When V_Si in sinoite (Si₂N₂O) (charge -4, atom: N with 2 Si at 1.59 Å, 1.6 Å from the defect) is calculated with r2SCAN ΔSCF (remark: such values missed their lab check), the N 1s core-level binding energy shift from the defect-free crystal is -5.61 eV, the initial-state component of the nitrogen 1s XPS chemical shift, referenced to the defect-free host is -5.46 eV and the final-state term of the N 1s CLS (referenced to the defect-free bulk) is -0.15 eV.
We ran r2SCAN ΔSCF on r2SCAN+rVV10 geometries on an N atom (in C6H17HfN2Se; bonded to 2 C and Hf; one of 2 alike) of the adsorbed product of the step O-Hf(NEtMe)3* + H2Se → O-Hf(NEtMe)2(SeH)* + HNEtMe (earlier: Hf(NEtMe)4 binds at O-H and loses NEtMe as HNEtMe) on low-cristobalite SiO₂ (101) facet terminated by single silanols at 4.9/nm² (coverage 0.61 per nm²) (remark: not checked against measurements; the product may have lower forms) and found that its N 1s core-electron binding energy (CEBE) relative to that of N with 2 C and one Hf as bonded neighbors in the free TEMAH molecule is 0.00 eV, its initial-state N 1s binding energy shift with respect to N bound to 2 C and Hf in gaseous TEMAH is 0.58 eV and its N 1s final-state shift vs. N bonded to 2 C and Hf in TEMAHf vapor is -0.58 eV.
When Zr_Si in beta-Si₃N₄ (charge 0, atom: N with 3 Si at 1.76 to 1.77 Å and 1 Zr at 2.83 Å, 2.8 Å from the defect) is calculated with PBEsol ΔSCF on r2SCAN geometries (remark: such values missed their lab check), the ΔE_B(N 1s) relative to the same site in the perfect lattice is 0.39 eV and the N 1s core-level binding energy shift relative to the average over N sites in the perfect crystal is 0.48 eV.
When an N atom (in C6H18N3Sn; bonded to 2 C and Sn; one of 2 alike) of reacted Sn(NMe2)4 (split into C6H18N3Sn (on Al and Ru) and C2H6N (on Al and Ru)) on RuAl(110) (clean surface) (coverage 1.00 per nm²) is calculated with PBEsol ΔSCF on r2SCAN+rVV10 geometries (remark: not checked against measurements; other products may be lower), the N 1s BE shift vs. N bonded to 2 C and Sn in Sn(NMe2)4(g) (WF of adsorbate-free surface added) is -0.96 eV.
We ran RPBE ΔSCF on r2SCAN+rVV10 geometries on an N atom (in C6H18HfN3; bonded to 2 C and Hf, and to Ti of the surface; one of 2 alike) of the adsorbed product of the step Hf(NMe2)4 → Hf(NMe2)3* + NMe2* on TiN(100) (clean surface) (coverage 0.86 per nm²) (remark: not checked against measurements; the program warned about the relaxation's electronic state; the product may have lower forms; the hole is probably overscreened in this small cell) and found that its chemical shift of the nitrogen 1s binding energy relative to N with 2 C and one Hf as neighbours in TDMAH vapour, with the surface's pre-adsorption work function added is -1.00 eV.
When an N atom (in C6H6N; bonded to H and C, and to 2 Cu of the surface) of the adsorbed product of the step aniline → NHPh* + H* (aniline dissociates at a bond to H) on bare Cu(111) slab (coverage 1.14 per nm²) is calculated with r2SCAN ΔSCF on r2SCAN+rVV10 geometries (remark: not checked against measurements; the product may have lower forms), the core-level N 1s binding-energy shift (relative to N bonded to 2 H and C in gaseous aniline, after adding the adsorbate-free surface's work function) is -2.58 eV, the initial-state part of the N 1s shift (relative to N bonded to 2 H and C in gaseous aniline, after adding the adsorbate-free surface's work function) is 0.88 eV and the final-state (screening) part of the N 1s shift (relative to N bonded to 2 H and C in gaseous aniline, after adding the adsorbate-free surface's work function) is -3.46 eV.
When an N atom (bonded to 3 Ir of the surface) of adsorbed atomic N on O-covered Ir(111) (0.25 ML, fcc sites, 2×2) (coverage 0.98 per nm²) is calculated with RPBE ΔSCF on r2SCAN+rVV10 geometries (remark: not checked against measurements), the ΔBE(N 1s) vs. N bonded to 3 H in gas-phase NH₃, after adding the work function Φ of the adsorbate-free surface is -2.83 eV.
We ran r2SCAN ΔSCF on N_Ge-Oᵢ in Ge (at the measured lattice, charge -1, atom: N with 3 Ge at 1.90 to 1.95 Å, part of the defect) (remark: such values missed their lab check; one k-point can split like atoms by about 0.3 eV) and found that its ΔE_B(N 1s) relative to N_Ge (q = -1) is -0.09 eV, its initial-state contribution to the N 1s core-level shift relative to substitutional N on the Ge site in charge state -1 is -0.20 eV and its N 1s XPS shift due to final-state effects (referenced to nitrogen substituting for germanium in the -1 charge state) is 0.11 eV.